First-principles data

beta-tin Si (space group I41/amd), (110) surface, 11.9 Å film by WC (remark: doubtful: the k-mesh, or the interpolation on it, may be too coarse) -> density of states within about 0.2 eV of the Fermi level 0.428 states/eV per atom
Ge1 Sb1 Ti1 (space group P4/nmm, No. 129), (100) surface, 5.5 Å thick film by GGA-PBEsol -> density of states within about 0.2 eV of the Fermi level 0.900 states/eV per atom
CsCl-type CoSi (space group Pm-3m), (110) surface, 7.9 Å film by GGA-PBE -> density of states within about 0.2 eV of the Fermi level 0.661 states/eV per atom, spin polarisation near the Fermi level 3.17 %, largest spin moment on one atom 0.367 μB
Cu1 P1 Si1 Zr1 (space group P4/nmm, No. 129), (100) surface, 7.1 Å thick film by r²SCAN -> density of states within about 0.2 eV of the Fermi level 0.453 states/eV per atom
Ti1 W2 (space group Fmmm, No. 69), (100) surface, 7.9 Å thick film by GGA-PBE -> density of states within about 0.2 eV of the Fermi level 1.004 states/eV per atom
fcc Co, (111) surface, 8.0 Å thick film by GGA-PBE -> density of states within about 0.2 eV of the Fermi level 0.748 states/eV per atom, spin polarisation near the Fermi level -59.99 %, largest spin moment on one atom 1.757 μB
Se1 Ti1 (space group Pnma, No. 62), (001) surface, 9.3 Å thick film by GGA-PBE -> density of states within about 0.2 eV of the Fermi level 1.404 states/eV per atom
TaN, (11-20) film, about 10 Å thick, with V for the outermost Ta by GGA-PBEsol -> density of states within about 0.2 eV of the Fermi level 0.292 states/eV per atom, spin polarisation near the Fermi level -1.77 %, largest spin moment on one atom 1.162 μB
Heusler Ru₂FeSn, (110) surface, 4.3 Å thick film by GGA-PBEsol -> density of states within about 0.2 eV of the Fermi level 1.430 states/eV per atom, spin polarisation near the Fermi level 18.03 %, largest spin moment on one atom 2.538 μB
Se4 Ta1 V1 (space group Cmmm, No. 65), (010) surface, 8.9 Å thick film by GGA-PBE -> density of states within about 0.2 eV of the Fermi level 0.687 states/eV per atom, spin polarisation near the Fermi level 80.08 %, largest spin moment on one atom 1.612 μB
ordered Zr₀.₅Ti₀.₅ (space group P3̄m1, No. 164), (101̄0) surface, 5.3 Å thick film by optB86b-vdW -> density of states within about 0.2 eV of the Fermi level 1.635 states/eV per atom
Ag2 In1 (space group R3m, No. 160) by r²SCAN -> density of states within about 0.2 eV of the Fermi level 0.286 states/eV per atom, mean Fermi velocity 11.11 10⁵ m/s